Computed values

Crystal  Case  Method  Remark  Quadrupole coupling C_Q of ¹⁷O [MHz]
amorphous InGaZnO<sub>4</sub> generated with a cooling rate of 3 K/ps  O atom (bonded to 2 In and 1 Ga; to 3 In and 1 Ga without the defect; 2.94 Å from the defect) at an O vacancy holding one H (charge +1; as H on metal; the missing O was bonded to 1 In, 1 Ga and 2 Zn; nearest metals Zn at 1.8 Å, In at 2.2 Å, Zn at 2.3 Å, Zn at 3.0 Å and Ga at 3.1 Å)  LAK on r2SCAN geometries  such values missed their lab check; a learned potential made the glass  3.48